Simulation summary

At the MACE-MPA-0+D3(BJ) (machine-learned potential) level, N_O (site 3 of 3) in LaLuSc2O6 (Imm2) (substituted fraction x = 1/18) shows a ΔE_sub of 5.0 eV. At the GGA-PBEsol level, Sb substituting for Zn in Cd2ZnWO6 (P21/c) (1 in 4) shows a ΔE_sub of 2.2 eV. At the r²SCAN level, Bi_Ta in L12 TaIr3 (Pm-3m) (substituted fraction x = 1/8) shows a ΔE_sub of 4.5 eV. According to mBEEF, Si substituting for Sn in α-SnO (P4/nmm) (1 in 16) (remark: doubtful: it includes the strain energy of another functional's geometry) has a ΔE_sub of 0.3 eV. According to GGA-PBEsol, Se substituting for Te in AgAlSTe (I212121) (1 in 8) has a ΔE_sub of -0.7 eV. At the r²SCAN+rVV10 level, Se_F (site 1 of 3) in cryolite-type sodium hexafluoroscandate (substituted fraction x = 1/24) shows a ΔE_sub of 6.5 eV. At the HSE level, Au_Ru in Ru2Al3 (I4/mmm) (substituted fraction x = 1/18) (remark: doubtful: it includes the strain energy of another functional's geometry) shows a ΔE_sub of 0.9 eV. At the GGA-PBEsol level, Ag_In (next to 4 Au, 3 Sb and 3 Sn) in Au4In3SnSb4 (Cm) (substituted fraction x = 1/9) shows a ΔE_sub of 0.2 eV. According to r²SCAN, S_As in ordered InP0.25As0.25Sb0.5 (Amm2) (substituted fraction x = 1/4) has a ΔE_sub of 0.0 eV. At the r²SCAN level, N_C (site 2 of 2) in Zr5C3Sn2 (C2/m) (substituted fraction x = 1/9) shows a ΔE_sub of -1.5 eV. At the r²SCAN+SOC level, Cd substituting for Ga (site 1 of 3) in Sr2Pd3AuGa4 (P-4m2) (1 in 16) (remark: doubtful: it includes the strain energy of another functional's geometry) shows a ΔE_sub of 0.5 eV. At the r²SCAN level, P_S (site 2 of 2) in ordered AgInS1.5Te0.5 (C2) (substituted fraction x = 1/12) shows a ΔE_sub of 1.6 eV.